When the reaction SiH4* → SiH3* + H* on Mo(110) precovered with 6.2 Br per nm² (1.12 nm² cell) is calculated with harmonic transition-state theory on rev-vdW-DF2 (remark: this method missed its lab check on clean surfaces' barriers; an adsorbed state may be short-lived; it may split as it lands), the log10 of the forward rate constant in s⁻¹ (200 °C) is 12.6, the log10 of the forward rate constant in s⁻¹ (300 °C) is 12.7 and the log10 of the forward rate constant in s⁻¹ (400 °C) is 12.8.

When the reaction Ru(chd)(CO)3* → Ru(cyclo[CH2CHCHCHCHCH])(CO)3* + H* on Ru(0001) precovered with 7.5 NH per nm² (1.59 nm² cell, chd: 1,3-cyclohexadiene) is calculated with harmonic transition-state theory on r2SCAN+rVV10//rev-vdW-DF2 (remark: the same calculation in rev-vdW-DF2 missed its lab check on clean surfaces' barriers; a lower path, on which other bonds change too, may exist; may be too fast, as any rise to the separated fragments isn't counted), the log10 of the forward rate constant in s⁻¹ (200 °C) is -1.2, the log10 of the forward rate constant in s⁻¹ (300 °C) is 1.4, the log10 of the forward rate constant in s⁻¹ (400 °C) is 3.3 and the log10 of the reaction probability per collision from the gas (300 °C, if the layer doesn't block it) is 0.0.